rev-vdW-DF2 run on SiHCl3 adsorbed on Ni/Si-terminated NiSi(111) precovered with 2.6 PF3 per nm², 1.16 nm² cell finished: net Bader charge of the adsorbate = 0.01 e, work function shift upon adsorption = -0.20 eV, highest adsorbate normal-mode frequency (harmonic approximation) = 2237 cm⁻¹
r²SCAN+rVV10 run on C2H6 adsorbed on monolayer WS2 (freestanding), molecularly adsorbed at 0.72 per nm² finished: net Bader charge of the adsorbate = -0.01 e, adsorption-induced vacuum level shift = -0.03 eV
rev-vdW-DF2 run on (CH3)3CNH2 on the (0001) surface of ruthenium precovered with 7.9 NH species per nm², slab cell with a surface area of 1.02 nm² (remark: the layer rearranges into a higher form than its reference, and a lower one may exist) finished: net Bader charge of the adsorbate = 0.07 e, work function shift upon adsorption = -0.39 eV, highest adsorbate normal-mode frequency (harmonic approximation) = 3364 cm⁻¹
rev-vdW-DF2 run on H2 adsorbed on Rh(111) precovered with 1.9 hfac per nm², 1.57 nm² cell, hfac: hexafluoroacetylacetonate finished: net Bader charge of the adsorbate = 0.06 e, work function shift upon adsorption = -0.06 eV, highest adsorbate normal-mode frequency (harmonic approximation) = 2416 cm⁻¹
r²SCAN+rVV10 run on octafluorocyclobutane adsorbed on θ-TaN(0001), with a full layer of NH in the places of the next N, molecularly adsorbed at 1.12 per nm² (remark: an idealized termination) finished: net Bader charge of the adsorbate = -0.04 e, Δφ upon adsorption = -0.04 eV
r²SCAN+rVV10 run on RuCp2 adsorbed on Cu(100), with half a layer of Cl in fourfold hollows (c(2×2)), molecularly adsorbed at 0.99 per nm² finished: net Bader charge of the adsorbate = 0.13 e, Δφ upon adsorption = -0.70 eV
rev-vdW-DF2 run on CH3 adsorbate on the NiAl(110) slab with mixed Al–Ni termination and a pre-existing adlayer of 3.2 CH2CHCH2 units per nm², slab cell with a surface area of 0.94 nm² finished: net Bader charge of the adsorbate = -0.59 e, work function shift upon adsorption = -0.14 eV, highest adsorbate normal-mode frequency (harmonic approximation) = 2927 cm⁻¹
rev-vdW-DF2 run on atomic H adsorbed on Al/Ir-terminated IrAl(110) precovered with 2.9 N(CH3)2 per nm², slab cell with a surface area of 1.02 nm² finished: net Bader charge of the adsorbate = -0.15 e, work function shift upon adsorption = -0.05 eV, highest adsorbate normal-mode frequency (harmonic approximation) = 1998 cm⁻¹
rev-vdW-DF2 run on CHOH on the (110) surface of molybdenum precovered with 1.8 CH2CHCHCH2 species per nm², slab cell with a surface area of 1.12 nm² (remark: the layer has a lower arrangement that the search missed) finished: net Bader charge of the adsorbate = -0.76 e, work function shift upon adsorption = 0.09 eV, highest adsorbate normal-mode frequency (harmonic approximation) = 3556 cm⁻¹
r²SCAN+rVV10 run on SiHCl3 adsorbate on the clean (110) face of rutile-structured SnO2, molecularly adsorbed at 0.78 per nm² (remark: at best metastable, as a reacted form is lower in r2SCAN+rVV10) finished: net Bader charge of the adsorbate = 0.12 e, adsorption-induced vacuum level shift = -0.74 eV
rev-vdW-DF2 run on SiH3N(CH3)2 adsorbed on Si-terminated C54-TiSi2(111) precovered with 5.9 I per nm², 1.36 nm² cell (remark: an adsorbed state may be short-lived; the layer has a lower arrangement that the search missed) finished: net Bader charge of the adsorbate = 0.04 e, work function shift upon adsorption = -0.31 eV, highest adsorbate normal-mode frequency (harmonic approximation) = 3015 cm⁻¹
r²SCAN+rVV10 run on OH adsorbed on hydroxylated α-Al2O3(1-102), with 4.1 terminal OH and 4.1 bridging OH per nm², molecularly adsorbed at 0.82 per nm² (remark: a bond of the surface opens) finished: net Bader charge of the adsorbate = -0.78 e, adsorption-induced vacuum level shift = 0.15 eV, unsigned net spin moment of the adsorbate by Hirshfeld population analysis = 0.02 Bohr magnetons
r²SCAN+rVV10 run on GaMe3 adsorbed on AlN(0001), with OH on three in four of the top Al atoms and H2O on the rest, molecularly adsorbed at 1.00 per nm² (remark: the slab has an unscreened polarization field; the surface is metastable, as it has a lower form; a bond of the surface opens) finished: net Bader charge of the adsorbate = -0.03 e, adsorption-induced vacuum level shift = 0.47 eV
rev-vdW-DF2 run on SiHI2 coadsorbed with a pre-existing acetylacetonate adlayer (2.6 acac per nm²) on a Co/Si-terminated CoSi(100) slab, 1.56 nm² cell, acac: acetylacetonate finished: net Bader charge of the adsorbate = -0.17 e, work function shift upon adsorption = 0.45 eV, highest adsorbate normal-mode frequency (harmonic approximation) = 2133 cm⁻¹
rev-vdW-DF2 run on SiHCl3/CoSi2(111) (Si termination, CO precoverage 3.6 nm⁻²), slab cell with a surface area of 1.12 nm² finished: net Bader charge of the adsorbate = 0.00 e, work function shift upon adsorption = -0.48 eV, highest adsorbate normal-mode frequency (harmonic approximation) = 2239 cm⁻¹
rev-vdW-DF2 run on SiH3SiH2/NiSi2(111) (Si termination, CH2CHCH2 precoverage 5.2 nm⁻²), slab cell with a surface area of 1.15 nm² (remark: the surface itself rearranges; the layer rearranges into a higher form than its reference, and a lower one may exist; the layer has a lower arrangement that the search missed; the search may have missed a lower arrangement of the layer) finished: net Bader charge of the adsorbate = -0.19 e, work function shift upon adsorption = 0.08 eV, highest adsorbate normal-mode frequency (harmonic approximation) = 2191 cm⁻¹
r²SCAN+rVV10 run on HBr on the clean SrO-terminated tetragonal SrTiO3(001) surface, molecularly adsorbed at 0.83 per nm² (remark: the real surface's reconstruction is left out; at best metastable, as a reacted form is lower in r2SCAN+rVV10) finished: net Bader charge of the adsorbate = -0.07 e, adsorption-induced vacuum level shift = -0.02 eV
rev-vdW-DF2 run on SiH3N(CH3)2 on Si-terminated tetragonal MoSi2(112) with 5.6 preadsorbed I atoms per nm², slab cell with a surface area of 1.24 nm² (remark: the surface itself rearranges; the layer rearranges into a higher form than its reference, and a lower one may exist; the search may have missed a lower arrangement of the layer) finished: net Bader charge of the adsorbate = -0.10 e, work function shift upon adsorption = -0.60 eV, highest adsorbate normal-mode frequency (harmonic approximation) = 3080 cm⁻¹
rev-vdW-DF2 run on AlH3(N(CH3)3) adsorbed on Ir(111) precovered with 3.1 acac per nm², 1.61 nm² cell, acac: acetylacetonate (remark: a bond is so stretched that an adsorbate may be little more than its pieces; the layer rearranges into a higher form than its reference, and a lower one may exist; an adsorbed state may be short-lived; it may split as it lands; the layer has a lower arrangement that the search missed; the search may have missed a lower arrangement of the layer) finished: net Bader charge of the adsorbate = 1.62 e, work function shift upon adsorption = 0.00 eV, highest adsorbate normal-mode frequency (harmonic approximation) = 3083 cm⁻¹
r²SCAN+rVV10 run on adsorbed O2 on Ge(111):H with every surface Ge site bearing one H, molecularly adsorbed at 0.80 per nm² (remark: at best metastable, as a reacted form is lower in r2SCAN+rVV10) finished: net Bader charge of the adsorbate = -0.01 e, adsorption-induced vacuum level shift = -0.01 eV, unsigned net spin moment of the adsorbate by Hirshfeld population analysis = 1.99 Bohr magnetons
r²SCAN+rVV10 run on MeSH adsorbed on bare monoclinic HfO2(-111), molecularly adsorbed at 0.76 per nm² (remark: at best metastable, as a reacted form is lower in r2SCAN+rVV10) finished: net Bader charge of the adsorbate = 0.05 e, adsorption-induced vacuum level shift = -0.31 eV
r²SCAN+rVV10 run on AlEt3 adsorbed on bare bixbyite Y2O3(111), molecularly adsorbed at 0.52 per nm² finished: net Bader charge of the adsorbate = -0.02 e, adsorption-induced vacuum level shift = 0.16 eV
r²SCAN+rVV10 run on RuO4 on a GaN(0001) slab with NH2 on three out of four top Ga atoms and NH3 on the others, molecularly adsorbed at 0.95 per nm² (remark: the gap nearly closes, so it's sensitive to the cell and method; the slab has an unscreened polarization field) finished: net Bader charge of the adsorbate = -0.12 e, adsorption-induced vacuum level shift = 0.36 eV
rev-vdW-DF2 run on NH3 adsorbed on Al/Co-terminated CoAl(110) precovered with 3.3 I per nm², 0.91 nm² cell finished: net Bader charge of the adsorbate = 0.10 e, work function shift upon adsorption = -0.54 eV, highest adsorbate normal-mode frequency (harmonic approximation) = 3402 cm⁻¹